Crystal, System, Theory, Remark, dTS(Si–Ge) of the bond formed in the reaction [Å], dTS(Cl–Si) of the bond formed in the reaction [Å], Si–Cl separation at the saddle point for the bond that breaks [Å], Ge–Si separation at the saddle point for the bond that breaks [Å], Lower bound on the magnitude of the imaginary vibrational frequency at the transition state [cm⁻¹], Zero-point energy of the transition state less that of the separated reactants [eV]
Cl-covered Si₀.₅Ge₀.₅(100)-(2×1) in which both atoms of every dimer carry one Cl each, "reaction SiCl4 → SiCl3* + Cl* (opening one of the surface's Si-Ge bonds), 1.22 nm² supercell", r²SCAN+rVV10, one random arrangement of the alloy, 2.94, 2.42, 2.19, 3.59, 112, -0.01